## Pb2MgS2Se (P-3m1), +3% biaxial strain in the (0001) plane, other dimensions held
r2SCAN+rVV10 results
E(ε) − E(0): 17.25 meV per atom
mean in-plane stress σ_∥ (positive = tensile): 3.658 GPa

## BiSbS3, two-dimensional structure, uniaxially strained in-plane by +1.5%, normal to a shortest lattice vector, remaining dimensions unchanged
LDA results
E(ε) − E(0): 1.515 meV per atom
uniaxial stress (tension positive): 1.219 N/m

## Sc2Se2Te (R3m, no. 160), (0001) plane strained biaxially by -1.5%
MACE-MPA-0+D3(BJ) (machine-learned potential) results
E(ε) − E(0): 3.653 meV per atom
mean in-plane stress σ_∥ (positive = tensile): -1.663 GPa

## Ir4ScSr (F-43m, no. 216), (001) plane strained biaxially by +3%
SevenNet-l3i5 (machine-learned potential) results
E(ε) − E(0): 12.26 meV per atom
mean in-plane stress σ_∥ (positive = tensile): 3.480 GPa

## ordered Mo0.5W0.5N (P3m1, no. 156), (10-10)-plane biaxial strain: +1%, cell clamped out of plane
PET-OMAD-S (machine-learned potential) results
E(ε) − E(0): 5.177 meV per atom
mean in-plane stress σ_∥ (positive = tensile): 8.233 GPa

## ordered Sn0.25Ge0.75O2 (Immm, no. 71), uniaxial strain ε = +1.6% along [010]
PET-OMat-S+D3(BJ) (machine-learned potential) results
E(ε) − E(0): 2.713 meV per atom
uniaxial stress (tension positive): 5.192 GPa

## RbSO2F (P21/m, no. 11), (001) plane strained biaxially by +1%
SevenNet-0 (machine-learned potential) results
E(ε) − E(0): 0.375 meV per atom
mean in-plane stress σ_∥ (positive = tensile): 0.286 GPa

## Cd2ZnS2Se (Imm2), -2.4% biaxial strain in the (010) plane
LDA results
E(ε) − E(0): 8.780 meV per atom
mean in-plane stress σ_∥ (positive = tensile): -2.492 GPa

## AgZr2C (P63/mmc, no. 194), (0001) plane strained biaxially by -0.5%
PET-OMat-S (machine-learned potential) results
E(ε) − E(0): 0.577 meV per atom
mean in-plane stress σ_∥ (positive = tensile): -1.067 GPa

## zinc-blende BP, (001) plane strained biaxially by +0.8%
PBE results
E(ε) − E(0): 1.689 meV per atom
mean in-plane stress σ_∥ (positive = tensile): 2.966 GPa

## LaYAlGaO6 (R3), -3% biaxial strain in the (0001) plane
SevenNet-0+D3(BJ) (machine-learned potential) results
E(ε) − E(0): 24.55 meV per atom
mean in-plane stress σ_∥ (positive = tensile): -12.06 GPa

## NbRuSr2O6 (P4/mmm, no. 123), (001) plane strained biaxially by -3%
MACE-MPA-0 (machine-learned potential) results
E(ε) − E(0): 23.03 meV per atom
mean in-plane stress σ_∥ (positive = tensile): -9.821 GPa